First-principles data

| Compound | Space group | Case | Theory | Remark | Result |
|---|---|---|---|---|---|
| Ti₃Co₂Ga₃ | P6̄2m | - | GGA-PBEsol | - | bulk modulus 152 GPa |
| CdAlInSeTe₃ | P1 | - | HSE06 | doubtful: it includes the strain energy of another functional's geometry | energy of mixing from CdAl2SeTe3 and CdIn2SeTe3 in the P1 structure -0.409 meV/atom |
| Na₂KPO₄ | I4̄2m | - | GGA-PBEsol | - | lowest optical phonon at the zone centre (negative if imaginary) 115.4 cm⁻¹; mean electronic relative permittivity 2.420; long-wavelength refractive index (mean over directions) 1.556; birefringence (extraordinary less ordinary index) 0.012 |
| ordered Sc₀.₅Al₀.₅N | P4/mmm | P = 8 GPa | r²SCAN | - | change in volume -3.178 % |